Computed values

According to DFT (r2SCAN), ThPtAl4Ge2 (space group R-3m) has a density of states at the Fermi level with spin-orbit coupling of 0.29 per eV per atom.
At the r2SCAN+rVV10 level, triclinic MgIn$_3$Bi (space group P$\bar{1}$) shows a density of states at the Fermi level with spin-orbit coupling of 0.38 per eV per atom.
According to DFT (r2SCAN), hexagonal HoPtSn (space group P$\bar{6}$2m) has a density of states at the Fermi level with spin-orbit coupling of 0.29 per eV per atom.
According to r2SCAN+rVV10, rock-salt ErBi has a density of states at the Fermi level with spin-orbit coupling of 0.14 per eV per atom.
According to DFT (r2SCAN), trigonal ScHfN (space group P3m1) has a density of states at the Fermi level with spin-orbit coupling of 0.48 per eV per atom and an E$_{coh}$ (SOC) of 6.30 eV/atom.
According to DFT (r2SCAN), rhombohedral Pt$_2$Sn$_5$ (space group R$\bar{3}$m) has a density of states at the Fermi level with spin-orbit coupling of 0.36 per eV per atom.
At the DFT (r2SCAN) level, Ca2Ag3Sn2 (space group C2/m) shows a density of states at the Fermi level with spin-orbit coupling of 0.25 per eV per atom.
According to DFT (r2SCAN), UFe6Ga6 (space group No. 71) has a density of states at the Fermi level with spin-orbit coupling of 0.64 per eV per atom.